Computed values

1. YAlTeO6 (No. 163): r2SCAN magnetic moment 0.00 μB/atom
2. Nb19Ge5 (No. 147): r2SCAN magnetic moment 0.00 μB/atom
3. ordered Mg0.5Zn0.5As (No. 29): G₀W₀@r2SCAN (with r2SCAN's spin-orbit coupling added) calculated least direct gap by G0W0 with spin-orbit coupling 1.11 eV, calculated excess of the least direct gap over the band gap by G0W0 with spin-orbit coupling 0.00 eV
4. TaNb2B2 (P4/mbm), (301) surface: r2SCAN surface energy 3.36 J/m2
5. TlV3O8 (No. 11): HSE06 calculated least direct gap 3.07 eV
6. K5Na2LiSi8 (Pbca): HSE06 calculated band gap 2.21 eV
7. Cs6BeBi2Te (R-3m), temperature: 300: r2SCAN+rVV10 lattice thermal conductivity in its best direction at 300 K by the Boltzmann equation in r2SCAN 0.52 W/(m K), mean lattice thermal conductivity with one isotope of each element at 300 K by the Boltzmann equation in r2SCAN 0.49 W/(m K), share of the heat-carrying phonons' scattering that is by four-phonon collisions at 300 K by the Boltzmann equation in r2SCAN 16.3 %, free path beyond which half of the heat is carried at 300 K by the Boltzmann equation in r2SCAN 13.8 nm, lattice thermal conductivity along a at 300 K by the Boltzmann equation in r2SCAN 0.52 W/(m K), lattice thermal conductivity along b at 300 K by the Boltzmann equation in r2SCAN 0.52 W/(m K)
8. KCuS2 (No. 63): r2SCAN shear modulus 8 GPa, Young's modulus 21 GPa
9. Mg2CdAs2 (No. 142), temperature: 300: r2SCAN lattice thermal conductivity along c at 300 K by the Boltzmann equation in r2SCAN 0.97 W/(m K)
10. Sm5Ir2O12 (No. 88): r2SCAN (remark: 4f moments left out) magnetic moment 0.16 μB/atom
11. ordered Hg0.5Zn0.5SiAs2 (No. 82): r2SCAN calculated band gap 1.03 eV
12. Cu13Al3 (Amm2): r2SCAN formation energy -0.12 eV/atom